## Zn<sub>2</sub>Pb<sub>3</sub>Te<sub>5</sub> in No. 119
DFT (PBEsol) results
atomic volume: 38 Å³/atom

## MgGa<sub>2</sub>Se<sub>4</sub> in No. 111
r2SCAN meta-GGA results
frequency of the lowest Γ-point optical mode (negative values denote imaginary frequencies): 81.45 cm^-1
direction-averaged lattice contribution to the thermal conductivity at 300 K: 10.61 W m-1 K-1
lattice thermal conductivity perpendicular to the c axis at 300 K: 12.74 W m-1 K-1
c-axis phonon thermal conductivity κ<sub>ph</sub> at T = 300 K: 6.366 W m-1 K-1
orientation-averaged phonon thermal conductivity at 300 K for isotopically pure material: 11.06 W m-1 K-1

## Zr<sub>2</sub>HfC<sub>2</sub>N in No. 164, on the lattice of Zr2NbC2N
r2SCAN meta-GGA results
density of states within about 0.2 eV of the Fermi energy: 0.160 states/eV per atom
orientationally averaged unscreened plasma frequency: 5.469 eV
ħω_p,ab: 5.865 eV
Drude ħω_p (c-axis component): 4.576 eV
direction-averaged resistivity scaling figure of merit (ρ<sub>0λ</sub>): 15.47 10⁻¹⁶ Ω m²
ρ<sub>0λ</sub> within the basal plane: 13.46 10⁻¹⁶ Ω m²

## Ni<sub>2</sub>AuGa in No. 123, +1.2% biaxial strain in the (001) plane
HSE06 hybrid DFT results
density of states within about 0.2 eV of the Fermi energy: 0.176 states/eV per atom
average v<sub>F</sub>: 4.904 10⁵ m/s
strain energy: 2.241 meV/atom
avg. in-plane stress (+ = tension): 2.073 GPa

## ordered PtS<sub>0.5</sub>Se<sub>0.5</sub> in No. 115, -2% uniaxial strain along [110]
SG4 results
strain energy: 0.732 meV/atom
uniaxial tensile stress (negative in compression): -0.574 GPa

## tetragonal Ag<sub>2</sub>BeGeS<sub>4</sub> in I-4, +1.12% shear, axes [110] and [001]
DFT (PBEsol) results
strain energy: 0.202 meV/atom
shear stress: 0.301 GPa

## BaFe2C2 in I4/mmm
SOGGA results
bulk modulus B: 134 GPa

## MnCuZn<sub>6</sub> in No. 123, +2% biaxial strain in the (001) plane
r2SCAN meta-GGA results
theoretical energy band gap: 0.0 eV